optB88-vdW//r2SCAN+rVV10 gives an inhibitor layer of pinacolborane (bound by HBpin + H* → BC6H12O2* + H2) on amorphous HfO2 with 6.7 OH per nm² (1.19 nm² cell) (remark: r2SCAN+rVV10 missed its lab check on layers' densities and losses; one patch of a glass that a learned potential made; sensitive to the site; the full layer is bonded otherwise than a lone molecule) a saturation coverage, until sites run out or further molecules gain over 1.1 eV less than the first of 3.3 molecules per nm². HSE06-D3(BJ)//r2SCAN+rVV10 gives an inhibitor layer of (dimethylamino)trimethylsilane (bound by SiMe3(NMe2) + H* → SiC3H9* + C2H7N) on Si(100)-(2×1), with one OH and one H on each dimer, and every OH on the same side of the row (1.18 nm² cell) (remark: r2SCAN+rVV10 missed its lab check on layers' densities and losses) a saturation coverage, until sites run out or further molecules gain over 0.5 eV less than the first of 3.4 molecules per nm². HSE06-D3(BJ)//r2SCAN+rVV10 gives an inhibitor layer of benzoic acid (bound by PhCOOH + OH* → C7H5O2* + H2O) on non-crystalline SiO2 with 4.1 surface OH groups per square nanometer (simulation cell cross-section 1.45 nm²) (remark: r2SCAN+rVV10 missed its lab check on layers' densities and losses; one patch of a glass that a learned potential made; the slab has a lower form) a saturation coverage, until sites run out or further molecules gain over 0.7 eV less than the first of 3.4 molecules per nm². r2SCAN+rVV10 predicts that an inhibitor layer of acetone (bound by acetone → C3H5O* + ½ H2) on Mo(110) (clean surface) (simulation cell cross-section 1.54 nm²) (remark: this method missed its lab check on layers' densities and losses) has a saturation coverage, until sites run out or further molecules gain over 1.8 eV less than the first of 4.6 molecules per nm². RPBE//r2SCAN+rVV10 predicts that an inhibitor layer of HCOOH (bound by HCOOH → CHO2* + ½ H2) on Ru(0001) (clean surface) (simulation cell cross-section 1.57 nm²) (remark: r2SCAN+rVV10 missed its lab check on layers' densities and losses) has a saturation coverage, until sites run out or further molecules gain over 1.2 eV less than the first of 7.6 molecules per nm². ωB97M-V//r2SCAN+rVV10 predicts that an inhibitor layer of methanethiol (bound by MeSH + NH2* → CH3S* + NH3) on a-Si3N4 with 4.3 NH2/nm² and 4.3 NH/nm² (simulation cell cross-section 1.16 nm²) (remark: r2SCAN+rVV10 missed its lab check on layers' densities and losses; one patch of a glass that a learned potential made; the slab has a lower form; this layer may not form) has a saturation coverage, until sites run out or further molecules gain over 0.5 eV less than the first of 3.4 molecules per nm². RPBE//r2SCAN+rVV10 gives an inhibitor layer of acetone (bound by acetone → C3H5O* + ½ H2) on bare Cu(111) (1.48 nm² cell) (remark: r2SCAN+rVV10 missed its lab check on layers' densities and losses; the full layer is unfavourable at 200 °C and 100 Pa) a saturation coverage, until sites run out or further molecules gain over 0.5 eV less than the first of 4.7 molecules per nm². optB88-vdW//r2SCAN+rVV10 predicts that an inhibitor layer of aniline (bound by aniline → aniline*) on amorphous Al2O3 slab terminated by 7.2 F per nm² (simulation cell cross-section 1.11 nm²) (remark: r2SCAN+rVV10 missed its lab check on layers' densities and losses; one more molecule would fit; one patch of a glass that a learned potential made; the slab has a lower form) has a saturation coverage, until sites run out or further molecules gain over 0.5 eV less than the first of 0.9 molecules per nm².